rock-salt ScP in Fm-3m, r2SCAN structure by r2SCAN + Boltzmann transport with a constant mean free path (remark: not checked against measurements) => transverse orbital magnetoresistance Δρ/ρ (averaged over three axes, with field times mean free path at 100 T nm) 1.3 %, transverse orbital magnetoresistance Δρ/ρ (averaged over three axes, with field times mean free path at 1000 T nm) 72 %, longitudinal orbital magnetoresistance Δρ/ρ (averaged over three axes, with field times mean free path at 100 T nm) 0.092 %, longitudinal orbital magnetoresistance Δρ/ρ (averaged over three axes, with field times mean free path at 1000 T nm) 1.5 %
Sr$_3$In$_{11}$ in Immm, structure optimized with r2SCAN, axes chosen so that c > b > a by r2SCAN + Boltzmann transport with a constant mean free path (remark: not checked against measurements) => transverse orbital magnetoresistance Δρ/ρ (averaged over three axes, with field times mean free path at 100 T nm) 6.2 %, transverse orbital magnetoresistance Δρ/ρ (averaged over three axes, with field times mean free path at 1000 T nm) 110 %, longitudinal orbital magnetoresistance Δρ/ρ (averaged over three axes, with field times mean free path at 100 T nm) 3.3 %, longitudinal orbital magnetoresistance Δρ/ρ (averaged over three axes, with field times mean free path at 1000 T nm) 42 %
cubic BaNbO$_3$, r²SCAN geometry by LAK + Boltzmann transport with a constant mean free path (remark: not checked against measurements) => transverse orbital magnetoresistance Δρ/ρ (averaged over three axes, with field times mean free path at 100 T nm) 0.43 %, transverse orbital magnetoresistance Δρ/ρ (averaged over three axes, with field times mean free path at 1000 T nm) 13 %, longitudinal orbital magnetoresistance Δρ/ρ (averaged over three axes, with field times mean free path at 100 T nm) 0.17 %, longitudinal orbital magnetoresistance Δρ/ρ (averaged over three axes, with field times mean free path at 1000 T nm) 2.3 %
Zr$_5$Rh$_2$In$_4$ in Pbam, relaxed using the r2SCAN functional, c the shortest axis and b the longest by r2SCAN + Boltzmann transport with a constant mean free path (remark: not checked against measurements) => transverse orbital magnetoresistance Δρ/ρ (averaged over three axes, with field times mean free path at 100 T nm) 5.4 %, transverse orbital magnetoresistance Δρ/ρ (averaged over three axes, with field times mean free path at 1000 T nm) 130 %, longitudinal orbital magnetoresistance Δρ/ρ (averaged over three axes, with field times mean free path at 100 T nm) 2.1 %, longitudinal orbital magnetoresistance Δρ/ρ (averaged over three axes, with field times mean free path at 1000 T nm) 24 %
ScSn2 in I41/amd, r2SCAN structure by LAK + Boltzmann transport with a constant mean free path (remark: not checked against measurements) => transverse orbital magnetoresistance Δρ/ρ (averaged over three axes, with field times mean free path at 100 T nm) 4.3 %, transverse orbital magnetoresistance Δρ/ρ (averaged over three axes, with field times mean free path at 1000 T nm) 85 %, longitudinal orbital magnetoresistance Δρ/ρ (averaged over three axes, with field times mean free path at 100 T nm) 1.8 %, longitudinal orbital magnetoresistance Δρ/ρ (averaged over three axes, with field times mean free path at 1000 T nm) 24 %
LaPd$_2$Ge$_2$ in I4/mmm, r²SCAN geometry by r2SCAN + spin-orbit coupling + Boltzmann transport with a constant mean free path (remark: not checked against measurements) => transverse orbital magnetoresistance Δρ/ρ (averaged over three axes, with field times mean free path at 100 T nm) 0.64 %, transverse orbital magnetoresistance Δρ/ρ (averaged over three axes, with field times mean free path at 1000 T nm) 20 %, longitudinal orbital magnetoresistance Δρ/ρ (averaged over three axes, with field times mean free path at 100 T nm) 0.20 %, longitudinal orbital magnetoresistance Δρ/ρ (averaged over three axes, with field times mean free path at 1000 T nm) 7.6 %
rock-salt SnP in Fm-3m, r2SCAN structure by LAK + Boltzmann transport with a constant mean free path (remark: not checked against measurements) => transverse orbital magnetoresistance Δρ/ρ (averaged over three axes, with field times mean free path at 100 T nm) 0.15 %, transverse orbital magnetoresistance Δρ/ρ (averaged over three axes, with field times mean free path at 1000 T nm) 6.8 %, longitudinal orbital magnetoresistance Δρ/ρ (averaged over three axes, with field times mean free path at 100 T nm) 0.038 %, longitudinal orbital magnetoresistance Δρ/ρ (averaged over three axes, with field times mean free path at 1000 T nm) 2.5 %
Pd$_3$Ga$_7$ in Im$\bar{3}$m, r²SCAN geometry by LAK + Boltzmann transport with a constant mean free path (remark: not checked against measurements) => transverse orbital magnetoresistance Δρ/ρ (averaged over three axes, with field times mean free path at 100 T nm) 3.6 %, transverse orbital magnetoresistance Δρ/ρ (averaged over three axes, with field times mean free path at 1000 T nm) 65 %, longitudinal orbital magnetoresistance Δρ/ρ (averaged over three axes, with field times mean free path at 100 T nm) 2.3 %, longitudinal orbital magnetoresistance Δρ/ρ (averaged over three axes, with field times mean free path at 1000 T nm) 36 %
YPt$_2$In in P6$_3$/mmc, r²SCAN geometry by r2SCAN + spin-orbit coupling + Boltzmann transport with a constant mean free path (remark: not checked against measurements) => transverse orbital magnetoresistance Δρ/ρ (averaged over three axes, with field times mean free path at 100 T nm) 1.3 %, transverse orbital magnetoresistance Δρ/ρ (averaged over three axes, with field times mean free path at 1000 T nm) 36 %, longitudinal orbital magnetoresistance Δρ/ρ (averaged over three axes, with field times mean free path at 100 T nm) 0.47 %, longitudinal orbital magnetoresistance Δρ/ρ (averaged over three axes, with field times mean free path at 1000 T nm) 11 %
Y$_5$Ir$_3$ in P6$_3$/mcm, r²SCAN geometry by LAK + Boltzmann transport with a constant mean free path (remark: not checked against measurements; the structure isn't fully relaxed) => transverse orbital magnetoresistance Δρ/ρ (averaged over three axes, with field times mean free path at 100 T nm) 3.3 %, transverse orbital magnetoresistance Δρ/ρ (averaged over three axes, with field times mean free path at 1000 T nm) 83 %, longitudinal orbital magnetoresistance Δρ/ρ (averaged over three axes, with field times mean free path at 100 T nm) 1.5 %, longitudinal orbital magnetoresistance Δρ/ρ (averaged over three axes, with field times mean free path at 1000 T nm) 20 %
LuAg$_2$ in I4/mmm, r²SCAN geometry by HSE06 + Boltzmann transport with a constant mean free path (remark: not checked against measurements) => transverse orbital magnetoresistance Δρ/ρ (averaged over three axes, with field times mean free path at 100 T nm) 0.78 %, transverse orbital magnetoresistance Δρ/ρ (averaged over three axes, with field times mean free path at 1000 T nm) 20 %, longitudinal orbital magnetoresistance Δρ/ρ (averaged over three axes, with field times mean free path at 100 T nm) 0.27 %, longitudinal orbital magnetoresistance Δρ/ρ (averaged over three axes, with field times mean free path at 1000 T nm) 11 %
Nb$_2$B$_3$ in Cmcm, relaxed using the r2SCAN functional, c the shortest axis and b the longest by LAK + Boltzmann transport with a constant mean free path (remark: not checked against measurements) => transverse orbital magnetoresistance Δρ/ρ (averaged over three axes, with field times mean free path at 100 T nm) 2.1 %, transverse orbital magnetoresistance Δρ/ρ (averaged over three axes, with field times mean free path at 1000 T nm) 50 %, longitudinal orbital magnetoresistance Δρ/ρ (averaged over three axes, with field times mean free path at 100 T nm) 1.0 %, longitudinal orbital magnetoresistance Δρ/ρ (averaged over three axes, with field times mean free path at 1000 T nm) 19 %
LuCoGa$_5$ in P4/mmm, r²SCAN geometry by HSE06 + Boltzmann transport with a constant mean free path (remark: not checked against measurements) => transverse orbital magnetoresistance Δρ/ρ (averaged over three axes, with field times mean free path at 100 T nm) 1.5 %, transverse orbital magnetoresistance Δρ/ρ (averaged over three axes, with field times mean free path at 1000 T nm) 40 %, longitudinal orbital magnetoresistance Δρ/ρ (averaged over three axes, with field times mean free path at 100 T nm) 0.39 %, longitudinal orbital magnetoresistance Δρ/ρ (averaged over three axes, with field times mean free path at 1000 T nm) 9.3 %
C15 NaPt$_2$ in Fd$\bar{3}$m, r²SCAN geometry by r2SCAN + spin-orbit coupling + Boltzmann transport with a constant mean free path (remark: not checked against measurements) => transverse orbital magnetoresistance Δρ/ρ (averaged over three axes, with field times mean free path at 100 T nm) 0.91 %, transverse orbital magnetoresistance Δρ/ρ (averaged over three axes, with field times mean free path at 1000 T nm) 31 %, longitudinal orbital magnetoresistance Δρ/ρ (averaged over three axes, with field times mean free path at 100 T nm) 0.46 %, longitudinal orbital magnetoresistance Δρ/ρ (averaged over three axes, with field times mean free path at 1000 T nm) 12 %
LaIrIn$_5$ in P4/mmm, r²SCAN geometry by PBEsol + Boltzmann transport with a constant mean free path (remark: not checked against measurements) => transverse orbital magnetoresistance Δρ/ρ (averaged over three axes, with field times mean free path at 100 T nm) 2.1 %, transverse orbital magnetoresistance Δρ/ρ (averaged over three axes, with field times mean free path at 1000 T nm) 50 %, longitudinal orbital magnetoresistance Δρ/ρ (averaged over three axes, with field times mean free path at 100 T nm) 0.62 %, longitudinal orbital magnetoresistance Δρ/ρ (averaged over three axes, with field times mean free path at 1000 T nm) 12 %
delta-YH2 in Fm-3m, r2SCAN structure by LAK + Boltzmann transport with a constant mean free path (remark: not checked against measurements) => transverse orbital magnetoresistance Δρ/ρ (averaged over three axes, with field times mean free path at 100 T nm) 0.063 %, transverse orbital magnetoresistance Δρ/ρ (averaged over three axes, with field times mean free path at 1000 T nm) 5.4 %, longitudinal orbital magnetoresistance Δρ/ρ (averaged over three axes, with field times mean free path at 100 T nm) 0.057 %, longitudinal orbital magnetoresistance Δρ/ρ (averaged over three axes, with field times mean free path at 1000 T nm) 4.6 %